Calculated properties

Crystal  Space group  Case  Method  Result
In<sub>5</sub>N<sub>2</sub>PAs<sub>2</sub>(11-20)  R3m, rhombohedral  5.9-Å-thick slab  hybrid DFT (HSE06)  theoretical energy gap 1.18 eV
Hf<sub>2</sub>ZrTaS<sub>8</sub>  P2/m, monoclinic  Bi<sub>Hf</sub> (site 1 of 2), site fraction 1/4  r²SCAN+D3(BJ)  a-axis lattice constant 6.291 Å; b lattice parameter 3.617 Å; unit cell dimension c 11.61 Å; average of the 6 shortest interatomic distances from the doping site 2.682 Å; volumetric strain based on volume per atom 1.902 %
Sc<sub>2</sub>Hf<sub>3</sub>NbN<sub>6</sub>  C2/m, monoclinic  S<sub>N</sub> (site 1 of 2), site fraction 1/18  hybrid DFT (HSE06)  N(E) within ~0.4 eV of E<sub>F</sub> 0.189 states/eV per atom
Cu3AsS4  P-43m  Zn substituting for As, 1 in 8  hybrid DFT (HSE06)  N(E) within ~0.4 eV of E<sub>F</sub> 0.275 states/eV per atom